First-principles data

Crystal  Space group  System  Method  Result
rhombohedral In2Ga2P3As  R3m  (11-20) slab, slab thickness = 6.1 Å  DFT (PBE)  surface energy 0.57 J m-2
tetragonal KInS2  I-42d  -  DFT (PBEsol)  hole conductivity effective mass (directional harmonic mean) 0.717 mₑ
monoclinic ZrTiSe3Te  Pm  Al_Ti center, 1/4 substitution  r²SCAN+D3(BJ)  energy of substitution 1.82 eV
WMoSi4  Cmmm  (100) surface, 9.1 Å film  DFT (PBEsol)  DOS within ~0.2 eV of EF 0.456 states/eV per atom